First-principles data

| Crystal | Space group | Functional | Result | lab value |
|---|---|---|---|---|
| hexagonal YMO | P6₃cm | HSE06+D3 | magnetic moment 0.27 Bohr magnetons per atom | YMnO3 (hexagonal, P63cm): saturation moment per atom = 0.04 μB (in a saturating field, average per Mn over oxygen-deficient strained film on Al2O3 with coexisting ferromagnetic and antiferromagnetic regions, SQUID magnetometry) |
| rock-salt AgCl | Fm-3m | revPBE | calculated VBM–CBM gap 1.10 eV | band gap = 3.2 eV (indirect) |